First-principles data

Q: What does r2SCAN give for LaPtSn (P-6m2, #187) (under biaxial strain of -3.6% in the (11-20) plane, other dimensions fixed)?
A: The average nearest-neighbor distance ⟨dNN⟩ is 2.825 Å, the shortest Pt–neighbor distance in the first coordination shell is 2.655 Å and the distance from Pt to its farthest first-shell neighbor is 2.667 Å.

Q: What does r2SCAN give for CdHgSTe (Cm) (+3.6% shear strain between [010] and [001])?
A: The average nearest-neighbor distance ⟨dNN⟩ is 2.617 Å, the shortest S–neighbor distance in the first coordination shell is 2.530 Å and the distance from S to its farthest first-shell neighbor is 2.656 Å.

Q: What does r2SCAN give for ordered Mg0.8Cd0.2O (I4/m, #87) (lattice fixed to that of Mg4ZnO5)?
A: The average nearest-neighbor distance ⟨dNN⟩ is 2.011 Å and the average distance from the Cd site to its 6 nearest neighbors is 2.204 Å.

Q: What does r2SCAN give for CsRbTe (P4/nmm) (+3% biaxial strain in the (001) plane, other dimensions held)?
A: The average nearest-neighbor distance ⟨dNN⟩ is 3.846 Å, the shortest Rb–neighbor distance in the first coordination shell is 3.801 Å and the distance from Rb to its farthest first-shell neighbor is 3.801 Å.

Task: estimate the r2SCAN result for MgZn5Se6 (P3m1) (on the lattice of MgZn5S6).
Answer: average nearest-neighbor distance ⟨dNN⟩ 2.344 Å and average distance from the Se site to its 4 nearest neighbors 2.354 Å

Q: What does r2SCAN give for D022 TaAl3 (under biaxial strain of +2% in the (001) plane, other dimensions fixed)?
A: The average nearest-neighbor distance ⟨dNN⟩ is 2.767 Å, the shortest Al–neighbor distance in the first coordination shell is 2.767 Å and the distance from Al to its farthest first-shell neighbor is 2.889 Å.

Task: estimate the r2SCAN result for MoAl4 (I4/m, #87) (lattice fixed to that of CoAl4).
Answer: average nearest-neighbor distance ⟨dNN⟩ 2.646 Å and average distance from the Mo site to its 12 nearest neighbors 2.687 Å

Task: estimate the r2SCAN result for ZrSiC2 (P3m1, #156) (under biaxial strain of +2.4% in the (0001) plane, other dimensions fixed).
Answer: average nearest-neighbor distance ⟨dNN⟩ 1.979 Å, shortest Si–neighbor distance in the first coordination shell 1.864 Å and distance from Si to its farthest first-shell neighbor 2.064 Å

Task: estimate the HSE06 result for MgCd3Hg2S6 (P3m1, #156) (+1.6% axial strain along [11-20] at fixed cross-section).
Answer: average nearest-neighbor distance ⟨dNN⟩ 2.539 Å, shortest Mg–neighbor distance in the first coordination shell 2.466 Å and distance from Mg to its farthest first-shell neighbor 2.517 Å

Task: estimate the r2SCAN result for C54 TiSi2 (under biaxial strain of +2% in the (010) plane, other dimensions fixed).
Answer: average nearest-neighbor distance ⟨dNN⟩ 2.575 Å, shortest Ti–neighbor distance in the first coordination shell 2.594 Å and distance from Ti to its farthest first-shell neighbor 2.780 Å

Task: estimate the PBEsol result for ZnZr3 (Cmcm, #63) (lattice fixed to that of MgZr3).
Answer: average nearest-neighbor distance ⟨dNN⟩ 3.073 Å and average distance from the Zn site to its 12 nearest neighbors 3.133 Å

Task: estimate the r2SCAN result for VNi2 (Immm, #71) (lattice fixed to that of MoNi2).
Answer: average nearest-neighbor distance ⟨dNN⟩ 2.533 Å and average distance from the V site to its 12 nearest neighbors 2.573 Å

Q: What does HSE06 give for K2Cd2OSe2 (C2/m, #12) (under biaxial strain of +3% in the (010) plane, other dimensions fixed)?
A: The average nearest-neighbor distance ⟨dNN⟩ is 2.513 Å, the shortest O–neighbor distance in the first coordination shell is 2.134 Å and the distance from O to its farthest first-shell neighbor is 2.134 Å.

Task: estimate the HSE06 result for Y2Se3 (C2/m, #12) (under biaxial strain of +3% in the (001) plane, other dimensions fixed).
Answer: average nearest-neighbor distance ⟨dNN⟩ 2.859 Å, shortest Y–neighbor distance in the first coordination shell 2.851 Å and distance from Y to its farthest first-shell neighbor 3.013 Å

Task: estimate the r2SCAN result for CuAgIn2Se2Te2 (P1, #1) (shear strain of +2.25% between the [010] and [100] directions).
Answer: average nearest-neighbor distance ⟨dNN⟩ 2.549 Å, shortest In–neighbor distance in the first coordination shell 2.632 Å and distance from In to its farthest first-shell neighbor 2.828 Å

Q: What does r2SCAN give for Cd2NH (R-3m, #166) (lattice fixed to that of Ca2NH)?
A: The average nearest-neighbor distance ⟨dNN⟩ is 2.451 Å and the average distance from the Cd site to its 6 nearest neighbors is 2.527 Å.